First-principles data

With ωB97M-V/SMD//B3LYP-D4, we obtain for Si–N bond cleavage by aqueous NH$_2$O⁻ in the silicon nitride cluster model Si(OH)$_3$-NH$_2$ (extra explicit waters: 3, etchant: 1 M, mechanism: associative) (remark: this method missed its lab check) an electronic energy of the third intermediate relative to the separated reactants (adduct) of -79.6 kJ/mol, an electronic energy of the fourth transition state relative to the separated reactants (Si-N breaks) of -70.4 kJ/mol and an electronic energy of the product complex relative to the separated reactants of -115.9 kJ/mol.

With ωB97M-V/SMD//B3LYP-D4, we obtain for aqueous Si-O scission with HF$_2$⁻ as the etching species (SiF$_3$-OSi(OH)$_2$F cluster for SiO$_2$) (extra explicit waters: 3, etchant: 1 M, mechanism: associative) (remark: this method missed its lab check) an electronic energy of the third intermediate relative to the separated reactants (adduct) of -133.2 kJ/mol, an electronic energy of the fourth transition state relative to the separated reactants (Si-O breaks) of -118.4 kJ/mol and an electronic energy of the product complex relative to the separated reactants of -148.3 kJ/mol.

Calculations on the Si–N bond-breaking reaction between HF and SiF$_3$-NH$_2$ (silicon nitride in the cluster approximation) under aqueous conditions (extra explicit waters: 3, etchant: 1 M, mechanism: associative) with ωB97M-V/SMD//B3LYP-D4 (remark: this method missed its lab check) yield an electronic energy of the third intermediate relative to the separated reactants (adduct) of -154.8 kJ/mol, an electronic energy of the fourth transition state relative to the separated reactants (Si-N breaks and 3 H transfers) of -71.3 kJ/mol and an electronic energy of the product complex relative to the separated reactants of -159.9 kJ/mol.

Calculations on Si nitride Si-N bond cleavage by HF + H$_3$O⁺ (Si(NH$_2$)$_2$F-NHSiH$_3$ cluster, water as solvent) (associative mechanism, 3 additional explicit waters, preformed etchant complex at 1 mol/L) with ωB97M-V/SMD//B3LYP-D4 (remark: this method missed its lab check) yield an electronic energy of the third intermediate relative to the separated reactants (adduct) of -189.1 kJ/mol, an electronic energy of the fourth transition state relative to the separated reactants (2 H transfers) of -178.0 kJ/mol, an electronic energy of the fourth intermediate relative to the separated reactants (adduct) of -240.2 kJ/mol, an electronic energy of the fifth transition state relative to the separated reactants (Si-N breaks) of -199.2 kJ/mol and an electronic energy of the product complex relative to the separated reactants of -254.8 kJ/mol.